{"compound": "Sc2AlSi2", "space_group": "P4/mbm", "system": "neutral B interstitial, 30-atom cell", "method": "DFT-HSE06", "N(E) within ~0.4 eV of EF [states/eV per atom]": 0.290}
{"compound": "vanadium tin oxide V2SnO6", "space_group": "P-31m, trigonal", "system": "neutral Li in an interstitial position (Li_i), periodic cell with 27 atoms", "method": "AM05", "N(E) within ~0.4 eV of EF [states/eV per atom]": 0.443, "degree of spin polarisation around EF [%]": 69.52, "total spin magnetic moment of the cell [μ_B]": 6.61, "maximum spin magnetic moment on a single atom [μ_B]": 0.973}
{"compound": "nickel lead platinum oxide Ni2PbPtO6", "space_group": "R3, rhombohedral", "system": "neutral Li in an interstitial position (Li_i), periodic cell with 40 atoms", "method": "DFT-HSE06", "N(E) within ~0.4 eV of EF [states/eV per atom]": 0.098, "degree of spin polarisation around EF [%]": -16.70, "total spin magnetic moment of the cell [μ_B]": 0.197, "maximum spin magnetic moment on a single atom [μ_B]": 1.695}
{"compound": "Zr3Pt2AuAl3 intermetallic", "space_group": "P31m, trigonal", "method": "DFT-PBEsol", "N(E) within ~0.4 eV of EF [states/eV per atom]": 0.530}
{"compound": "calcium platinum oxide CaPt2O4", "space_group": "P4_2/mmc, tetragonal", "system": "Cu at the Pt position (Cu_Pt), 1 in every 8 substituted", "method": "DFT-PBEsol", "N(E) within ~0.4 eV of EF [states/eV per atom]": 0.605}
{"compound": "strontium titanium vanadium oxide SrTiVO5", "space_group": "C2/c, monoclinic", "system": "neutral vacancy on the vanadium sublattice (v_V), periodic cell with 32 atoms", "method": "DFT-PBEsol", "N(E) within ~0.4 eV of EF [states/eV per atom]": 0.129, "degree of spin polarisation around EF [%]": -49.84, "total spin magnetic moment of the cell [μ_B]": 1, "maximum spin magnetic moment on a single atom [μ_B]": 0.187}
{"compound": "WNbSi2C4", "space_group": "P3m1, trigonal", "method": "TM", "N(E) within ~0.4 eV of EF [states/eV per atom]": 0.362}
{"compound": "TaHfSe2Te2", "space_group": "C2/m, monoclinic", "method": "optB88-vdW", "N(E) within ~0.4 eV of EF [states/eV per atom]": 0.470}
{"compound": "zirconium sulfide Zr5S8", "space_group": "R-3m, rhombohedral", "system": "neutral vacancy on the S sublattice (V_S) (4-fold site), periodic cell with 26 atoms", "method": "DFT-PBEsol", "N(E) within ~0.4 eV of EF [states/eV per atom]": 0.414}
{"compound": "MnP-type PtSi", "system": "Be at the Pt position (Be_Pt), 1 in every 16 substituted", "method": "DFT-r2SCAN", "N(E) within ~0.4 eV of EF [states/eV per atom]": 0.233}
{"compound": "NiAuIn4 intermetallic", "space_group": "P4/mmm, tetragonal", "system": "neutral In-on-Au antisite defect (In_Au), periodic cell with 24 atoms", "method": "r²SCAN+SOC", "N(E) within ~0.4 eV of EF [states/eV per atom]": 0.347}
{"compound": "hexagonal ZrO", "space_group": "P-62m", "system": "Zn substituting for Zr (6-fold site), 1 in 18", "method": "HSEsol", "N(E) within ~0.4 eV of EF [states/eV per atom]": 0.181}
{"compound": "palladium germanide Pd2Ge", "space_group": "P31m, trigonal", "method": "r²SCAN+SOC", "N(E) within ~0.4 eV of EF [states/eV per atom]": 0.240}
{"compound": "ZrWCoSi2", "space_group": "I-4m2", "method": "DFT-PBEsol", "N(E) within ~0.4 eV of EF [states/eV per atom]": 0.867, "degree of spin polarisation around EF [%]": -19.41, "maximum spin magnetic moment on a single atom [μ_B]": 0.865}
{"compound": "Hf3S4Te2", "space_group": "P-3m1, trigonal", "method": "N12", "N(E) within ~0.4 eV of EF [states/eV per atom]": 0.233}
{"compound": "Pt3Ni7 intermetallic", "space_group": "Pmm2, orthorhombic", "method": "SOGGA", "N(E) within ~0.4 eV of EF [states/eV per atom]": 1.514, "degree of spin polarisation around EF [%]": -48.17, "maximum spin magnetic moment on a single atom [μ_B]": 0.680}
{"compound": "magnesium lanthanum nickel antimonide MgLa2Ni3Sb4", "space_group": "P-4m2, tetragonal", "system": "neutral vacancy on the Ni sublattice (V_Ni) (5-fold site), periodic cell with 30 atoms", "method": "HSE12s", "N(E) within ~0.4 eV of EF [states/eV per atom]": 0.286}
{"compound": "anti-ThCr2Si2-type BiGd2O2", "method": "TASK", "N(E) within ~0.4 eV of EF [states/eV per atom]": 0.115, "degree of spin polarisation around EF [%]": -1.91, "maximum spin magnetic moment on a single atom [μ_B]": 6.750}
{"compound": "Ba2CuZnO4", "space_group": "P4/mmm", "system": "neutral H interstitial, 32-atom cell", "method": "EV93", "N(E) within ~0.4 eV of EF [states/eV per atom]": 0.183}
{"compound": "Ca4RhPd3", "space_group": "P4/mmm", "system": "neutral Rh-on-Pd antisite (site 1 of 3), 32-atom cell", "method": "SG4", "N(E) within ~0.4 eV of EF [states/eV per atom]": 0.406}
{"compound": "Nb5W intermetallic", "space_group": "Cmmm, orthorhombic", "system": "neutral W-on-Nb antisite defect (W_Nb) (next to 8 Nb), periodic cell with 24 atoms", "method": "HISS", "N(E) within ~0.4 eV of EF [states/eV per atom]": 0.972}
{"compound": "Pt2Cu2Al intermetallic", "space_group": "R-3m, rhombohedral", "system": "neutral vacancy on the Al sublattice (V_Al), periodic cell with 35 atoms", "method": "r²SCAN+rVV10+SOC", "N(E) within ~0.4 eV of EF [states/eV per atom]": 0.514}
{"compound": "Sn2Ge4Te7", "space_group": "R-3m, rhombohedral", "system": "Si at the Ge position (Si_Ge) (site 2 of 2), 1 in every 16 substituted", "method": "r²SCAN+rVV10", "N(E) within ~0.4 eV of EF [states/eV per atom]": 0.405}
{"compound": "SrLa5In6 intermetallic", "space_group": "Immm, orthorhombic", "system": "neutral Sr-on-La antisite defect (Sr_La) (site 2 of 3), periodic cell with 24 atoms", "method": "DFT-PBEsol", "N(E) within ~0.4 eV of EF [states/eV per atom]": 0.754}